First-principles data

An O vacancy (charge +1; the missing O was bonded to 1 In and 3 Zn; nearest metals In at 2.0 Å, Zn at 2.4 Å, Zn at 2.5 Å, Zn at 2.7 Å and Zn at 3.7 Å) in amorphous oxide with a metal composition of In:Ga:Zn = 5:1:6 was studied in LAK on r2SCAN geometries (remark: not checked against measurements; a learned potential made the glass; this form is never the stable one in HSE06), where its standard deviation σ of the entire In, Ga and H hyperfine pattern in ESR equals 487.6 mT, its root-mean-square width of the entire electron spin resonance spectrum arising from indium, gallium and hydrogen hyperfine interactions (neglecting the nucleus that broadens it most) equals 10.6 mT and its normalized participation ratio of the spin density (~160-atom cell) equals 0.032.

Within r2SCAN, an O vacancy (charge +1; the missing O was bonded to 4 In; nearest metals In at 2.1 Å, In at 2.2 Å, In at 2.6 Å, In at 2.6 Å and In at 3.7 Å) in amorphous In-Ga-Zn oxide (In:Ga:Zn = 3:1:1) (remark: not checked against measurements; a learned potential made the glass; the structure isn't a minimum in HSE06; it may ionize in a larger cell; this form is never the stable one in HSE06) is found to have a standard deviation σ of the entire In, Ga and H hyperfine pattern in ESR of 261.3 mT, a root-mean-square width of the entire electron spin resonance spectrum arising from indium, gallium and hydrogen hyperfine interactions (neglecting the nucleus that broadens it most) of 89.1 mT and a normalized participation ratio of the spin density (~170-atom cell) of 0.080.

Within r2SCAN, an O vacancy (charge +1; the missing O was bonded to 1 In and 2 Ga; nearest metals Ga at 1.7 Å, Ga at 1.8 Å, In at 2.5 Å, In at 3.5 Å and In at 3.8 Å) in amorphous ternary oxide containing indium and gallium in a mole ratio of 1 to 1 (remark: not checked against measurements; a learned potential made the glass; this form is never the stable one in HSE06) is found to have a standard deviation σ of the entire In, Ga and H hyperfine pattern in ESR of 59.1 mT, a root-mean-square width of the entire electron spin resonance spectrum arising from indium, gallium and hydrogen hyperfine interactions (neglecting the nucleus that broadens it most) of 27.6 mT and a normalized participation ratio of the spin density (~180-atom cell) of 0.044.

An O vacancy holding one H (charge 0; as H on metal; the missing O was bonded to 1 In and 2 Zn; nearest metals Zn at 1.3 Å, Zn at 2.1 Å, In at 2.1 Å, Ga at 3.1 Å and Zn at 3.7 Å) in low-density amorphous InGaZnO₄ (5.53 g/cm³) was studied in LAK on r2SCAN geometries (remark: not checked against measurements; a learned potential made the glass; it may ionize in a larger cell; this form is never the stable one in HSE06), where its standard deviation σ of the entire In, Ga and H hyperfine pattern in ESR equals 422.3 mT, its root-mean-square width of the entire electron spin resonance spectrum arising from indium, gallium and hydrogen hyperfine interactions (neglecting the nucleus that broadens it most) equals 29.0 mT and its normalized participation ratio of the spin density (~170-atom cell) equals 0.044.

Within HSE06 on r2SCAN geometries, interstitial H (charge 0; as H on metal; nearest metals Zn at 1.7 Å, Ga at 2.0 Å, Zn at 2.3 Å, Ga at 2.5 Å and Ga at 3.4 Å) in amorphous In-Ga-Zn oxide (In:Ga:Zn = 1:1:2) (remark: not checked against measurements; a learned potential made the glass; the structure isn't a minimum in HSE06; this form is never the stable one in HSE06) is found to have a standard deviation σ of the entire In, Ga and H hyperfine pattern in ESR of 16.7 mT, a root-mean-square width of the entire electron spin resonance spectrum arising from indium, gallium and hydrogen hyperfine interactions (neglecting the nucleus that broadens it most) of 7.4 mT and a normalized participation ratio of the spin density (~160-atom cell) of 0.035.

An O vacancy (charge +1; the missing O was bonded to 3 Ga; nearest metals Ga at 1.7 Å, Ga at 1.8 Å, Ga at 1.9 Å, Zn at 3.5 Å and Zn at 3.5 Å) in amorphous In-Ga-Zn oxide (In:Ga:Zn = 1:3:2) was studied in LAK on r2SCAN geometries (remark: not checked against measurements; a learned potential made the glass; this form is never the stable one in HSE06), where its standard deviation σ of the entire In, Ga and H hyperfine pattern in ESR equals 47.4 mT, its root-mean-square width of the entire electron spin resonance spectrum arising from indium, gallium and hydrogen hyperfine interactions (neglecting the nucleus that broadens it most) equals 23.1 mT and its normalized participation ratio of the spin density (~170-atom cell) equals 0.053.

Within LAK on r2SCAN geometries, interstitial H (charge 0; as H on metal; nearest metals Zn at 1.7 Å, Zn at 2.1 Å, Zn at 2.8 Å, Zn at 3.0 Å and Zn at 3.1 Å) in amorphous In-Zn oxide (In:Zn = 1:3) (remark: not checked against measurements; a learned potential made the glass; the structure isn't a minimum in HSE06; this form is never the stable one in HSE06) is found to have a standard deviation σ of the entire In, Ga and H hyperfine pattern in ESR of 16.3 mT, a root-mean-square width of the entire electron spin resonance spectrum arising from indium, gallium and hydrogen hyperfine interactions (neglecting the nucleus that broadens it most) of 4.8 mT and a normalized participation ratio of the spin density (~150-atom cell) of 0.045.

An O vacancy (charge +1; the missing O was bonded to 1 In, 2 Ga and 1 Zn; nearest metals Ga at 1.8 Å, Ga at 1.9 Å, In at 2.2 Å, Zn at 2.2 Å and In at 3.7 Å) in amorphous oxide with a metal composition of In:Ga:Zn = 2:1:1 was studied in LAK on r2SCAN geometries (remark: not checked against measurements; a learned potential made the glass; this form is never the stable one in HSE06), where its standard deviation σ of the entire In, Ga and H hyperfine pattern in ESR equals 69.3 mT, its root-mean-square width of the entire electron spin resonance spectrum arising from indium, gallium and hydrogen hyperfine interactions (neglecting the nucleus that broadens it most) equals 29.4 mT and its normalized participation ratio of the spin density (~170-atom cell) equals 0.087.

Within LAK on r2SCAN geometries, an O vacancy (charge +1; the missing O was bonded to 1 In and 3 Zn; nearest metals Zn at 1.5 Å, Zn at 2.1 Å, In at 2.5 Å, Zn at 3.5 Å and Ga at 3.6 Å) in amorphous oxide with a metal composition of In:Ga:Zn = 2:1:2 (remark: not checked against measurements; a learned potential made the glass; it may ionize in a larger cell; this form is never the stable one in HSE06) is found to have a standard deviation σ of the entire In, Ga and H hyperfine pattern in ESR of 30.4 mT, a root-mean-square width of the entire electron spin resonance spectrum arising from indium, gallium and hydrogen hyperfine interactions (neglecting the nucleus that broadens it most) of 13.9 mT and a normalized participation ratio of the spin density (~160-atom cell) of 0.062.

Within r2SCAN, interstitial H (charge 0; as H on metal; nearest metals Zn at 1.7 Å, In at 2.5 Å, In at 2.7 Å, Zn at 2.9 Å and In at 3.1 Å) in amorphous oxide with a metal composition of In:Ga:Zn = 4:1:1 (remark: not checked against measurements; a learned potential made the glass; the structure isn't a minimum in HSE06; this form is never the stable one in HSE06) is found to have a standard deviation σ of the entire In, Ga and H hyperfine pattern in ESR of 21.2 mT, a root-mean-square width of the entire electron spin resonance spectrum arising from indium, gallium and hydrogen hyperfine interactions (neglecting the nucleus that broadens it most) of 13.6 mT and a normalized participation ratio of the spin density (~170-atom cell) of 0.030.

Within HSE06 on r2SCAN geometries, interstitial H (charge 0; as H on metal; nearest metals Zn at 1.7 Å, In at 2.3 Å, Zn at 2.5 Å, Ga at 2.6 Å and Ga at 3.2 Å) in amorphous oxide with a metal composition of In:Ga:Zn = 1:3:6 (remark: not checked against measurements; a learned potential made the glass; the structure isn't a minimum in HSE06; this form is never the stable one in HSE06) is found to have a standard deviation σ of the entire In, Ga and H hyperfine pattern in ESR of 26.4 mT, a root-mean-square width of the entire electron spin resonance spectrum arising from indium, gallium and hydrogen hyperfine interactions (neglecting the nucleus that broadens it most) of 16.1 mT and a normalized participation ratio of the spin density (~150-atom cell) of 0.032.

An O vacancy (charge +1; the missing O was bonded to 2 Ga; nearest metals Ga at 1.7 Å, Ga at 1.9 Å, Ga at 3.0 Å, Ga at 3.5 Å and Ga at 3.6 Å) in a-Ga₂O₃ was studied in r2SCAN (remark: not checked against measurements; a learned potential made the glass; this form is never the stable one in HSE06), where its standard deviation σ of the entire In, Ga and H hyperfine pattern in ESR equals 117.9 mT, its root-mean-square width of the entire electron spin resonance spectrum arising from indium, gallium and hydrogen hyperfine interactions (neglecting the nucleus that broadens it most) equals 5.7 mT and its normalized participation ratio of the spin density (~180-atom cell) equals 0.025.

Within r2SCAN, an O vacancy (charge +1; the missing O was bonded to 1 Ga and 2 Zn; nearest metals Ga at 1.7 Å, Zn at 1.9 Å, Zn at 2.8 Å, Ga at 3.3 Å and Zn at 3.4 Å) in amorphous oxide with a metal composition of In:Ga:Zn = 1:1:4 (remark: not checked against measurements; a learned potential made the glass; this form is never the stable one in HSE06) is found to have a standard deviation σ of the entire In, Ga and H hyperfine pattern in ESR of 50.4 mT, a root-mean-square width of the entire electron spin resonance spectrum arising from indium, gallium and hydrogen hyperfine interactions (neglecting the nucleus that broadens it most) of 1.3 mT and a normalized participation ratio of the spin density (~160-atom cell) of 0.050.

Within HSE06 on r2SCAN geometries, an O vacancy (charge +1; the missing O was bonded to 2 Ga and 2 Zn; nearest metals Ga at 1.7 Å, Zn at 2.4 Å, Zn at 2.7 Å, Ga at 2.9 Å and Zn at 3.3 Å) in amorphous ternary oxide containing gallium and zinc in a mole ratio of 1 to 2 (remark: not checked against measurements; a learned potential made the glass; it may ionize in a larger cell; this form is never the stable one in HSE06) is found to have a standard deviation σ of the entire In, Ga and H hyperfine pattern in ESR of 151.0 mT, a root-mean-square width of the entire electron spin resonance spectrum arising from indium, gallium and hydrogen hyperfine interactions (neglecting the nucleus that broadens it most) of 1.4 mT and a normalized participation ratio of the spin density (~160-atom cell) of 0.021.

Within LAK on r2SCAN geometries, an O vacancy holding one H (charge 0; as H on metal; the missing O was bonded to 1 Ga and 3 Zn; nearest metals Zn at 1.7 Å, Zn at 2.0 Å, Ga at 2.2 Å, Zn at 2.3 Å and Ga at 3.3 Å) in amorphous ternary oxide containing gallium and zinc in a mole ratio of 1 to 1 (remark: not checked against measurements; a learned potential made the glass; this form is never the stable one in HSE06) is found to have a standard deviation σ of the entire In, Ga and H hyperfine pattern in ESR of 86.4 mT, a root-mean-square width of the entire electron spin resonance spectrum arising from indium, gallium and hydrogen hyperfine interactions (neglecting the nucleus that broadens it most) of 0.8 mT and a normalized participation ratio of the spin density (~160-atom cell) of 0.038.

An O vacancy holding one H (charge 0; as H on metal; the missing O was bonded to 3 Ga; nearest metals Ga at 1.6 Å, Ga at 1.7 Å, Ga at 1.9 Å, Zn at 3.2 Å and Ga at 3.3 Å) in amorphous ternary oxide containing gallium and zinc in a mole ratio of 5 to 1 was studied in HSE06 on r2SCAN geometries (remark: not checked against measurements; a learned potential made the glass; this form is never the stable one in HSE06), where its standard deviation σ of the entire In, Ga and H hyperfine pattern in ESR equals 72.2 mT, its root-mean-square width of the entire electron spin resonance spectrum arising from indium, gallium and hydrogen hyperfine interactions (neglecting the nucleus that broadens it most) equals 28.1 mT and its normalized participation ratio of the spin density (~170-atom cell) equals 0.041.

An O vacancy (charge +1; the missing O was bonded to 1 In and 2 Ga; nearest metals Ga at 1.7 Å, In at 2.1 Å, Ga at 2.6 Å, Ga at 2.6 Å and Ga at 3.4 Å) in amorphous In-Ga-Zn oxide (In:Ga:Zn = 2:3:1) was studied in HSE06 on r2SCAN geometries (remark: not checked against measurements; a learned potential made the glass; this form is never the stable one in HSE06), where its standard deviation σ of the entire In, Ga and H hyperfine pattern in ESR equals 109.4 mT, its root-mean-square width of the entire electron spin resonance spectrum arising from indium, gallium and hydrogen hyperfine interactions (neglecting the nucleus that broadens it most) equals 37.1 mT and its normalized participation ratio of the spin density (~170-atom cell) equals 0.028.

Within HSE06 on r2SCAN geometries, an O vacancy holding one H (charge 0; as H on metal; the missing O was bonded to 1 In and 2 Zn; nearest metals In at 1.7 Å, Zn at 2.2 Å, Zn at 2.5 Å, Zn at 2.6 Å and Zn at 3.1 Å) in amorphous In-Zn oxide (In:Zn = 1:5) (remark: not checked against measurements; a learned potential made the glass; this form is never the stable one in HSE06) is found to have a standard deviation σ of the entire In, Ga and H hyperfine pattern in ESR of 477.6 mT, a root-mean-square width of the entire electron spin resonance spectrum arising from indium, gallium and hydrogen hyperfine interactions (neglecting the nucleus that broadens it most) of 2.1 mT and a normalized participation ratio of the spin density (~150-atom cell) of 0.035.

An O vacancy (charge +1; the missing O was bonded to 3 In and 1 Zn; nearest metals Zn at 2.0 Å, In at 2.1 Å, In at 2.5 Å, In at 3.0 Å and Zn at 3.6 Å) in amorphous oxide with a metal composition of In:Ga:Zn = 4:2:3 was studied in r2SCAN (remark: not checked against measurements; a learned potential made the glass; it may ionize in a larger cell; this form is never the stable one in HSE06), where its standard deviation σ of the entire In, Ga and H hyperfine pattern in ESR equals 250.1 mT, its root-mean-square width of the entire electron spin resonance spectrum arising from indium, gallium and hydrogen hyperfine interactions (neglecting the nucleus that broadens it most) equals 44.7 mT and its normalized participation ratio of the spin density (~170-atom cell) equals 0.091.

Within HSE06 on r2SCAN geometries, an O vacancy (charge +1; the missing O was bonded to 2 In and 2 Zn; nearest metals In at 1.7 Å, Zn at 2.2 Å, Zn at 2.5 Å, In at 2.6 Å and Zn at 2.9 Å) in amorphous ternary oxide containing indium and zinc in a mole ratio of 1 to 2 (remark: not checked against measurements; a learned potential made the glass; it may ionize in a larger cell; this form is never the stable one in HSE06) is found to have a standard deviation σ of the entire In, Ga and H hyperfine pattern in ESR of 293.3 mT, a root-mean-square width of the entire electron spin resonance spectrum arising from indium, gallium and hydrogen hyperfine interactions (neglecting the nucleus that broadens it most) of 7.9 mT and a normalized participation ratio of the spin density (~160-atom cell) of 0.045.

An O vacancy (charge +1; the missing O was bonded to 1 In, 1 Ga and 1 Zn; nearest metals Ga at 1.9 Å, Zn at 2.0 Å, In at 2.6 Å, In at 3.1 Å and Ga at 3.4 Å) in amorphous oxide with a metal composition of In:Ga:Zn = 1:2:1 was studied in r2SCAN (remark: not checked against measurements; a learned potential made the glass; this form is never the stable one in HSE06), where its standard deviation σ of the entire In, Ga and H hyperfine pattern in ESR equals 712.6 mT, its root-mean-square width of the entire electron spin resonance spectrum arising from indium, gallium and hydrogen hyperfine interactions (neglecting the nucleus that broadens it most) equals 21.8 mT and its normalized participation ratio of the spin density (~170-atom cell) equals 0.030.

An O vacancy (charge +1; the missing O was bonded to 2 In, 1 Ga and 1 Zn; nearest metals In at 2.1 Å, Zn at 2.3 Å, In at 2.6 Å, In at 3.2 Å and Ga at 3.2 Å) in amorphous In-Ga-Zn oxide (In:Ga:Zn = 5:1:3) was studied in r2SCAN (remark: not checked against measurements; a learned potential made the glass; it may ionize in a larger cell; this form is never the stable one in HSE06), where its standard deviation σ of the entire In, Ga and H hyperfine pattern in ESR equals 412.1 mT, its root-mean-square width of the entire electron spin resonance spectrum arising from indium, gallium and hydrogen hyperfine interactions (neglecting the nucleus that broadens it most) equals 27.2 mT and its normalized participation ratio of the spin density (~170-atom cell) equals 0.045.

An O vacancy (charge +1; the missing O was bonded to 3 In; nearest metals In at 2.1 Å, In at 2.2 Å, In at 2.3 Å, Ga at 3.0 Å and Ga at 3.4 Å) in amorphous oxide with a metal composition of In:Ga:Zn = 3:2:1 was studied in LAK on r2SCAN geometries (remark: not checked against measurements; a learned potential made the glass; it may ionize in a larger cell; this form is never the stable one in HSE06), where its standard deviation σ of the entire In, Ga and H hyperfine pattern in ESR equals 253.9 mT, its root-mean-square width of the entire electron spin resonance spectrum arising from indium, gallium and hydrogen hyperfine interactions (neglecting the nucleus that broadens it most) equals 31.4 mT and its normalized participation ratio of the spin density (~170-atom cell) equals 0.056.

Interstitial H (charge 0; as H on metal; nearest metals Zn at 1.7 Å, Zn at 1.8 Å, Zn at 3.0 Å, Zn at 3.2 Å and Zn at 3.3 Å) in amorphous Ga-Zn oxide (Ga:Zn = 1:5) was studied in LAK on r2SCAN geometries (remark: not checked against measurements; a learned potential made the glass; this form is never the stable one in HSE06), where its standard deviation σ of the entire In, Ga and H hyperfine pattern in ESR equals 10.1 mT, its root-mean-square width of the entire electron spin resonance spectrum arising from indium, gallium and hydrogen hyperfine interactions (neglecting the nucleus that broadens it most) equals 0.4 mT and its normalized participation ratio of the spin density (~150-atom cell) equals 0.064.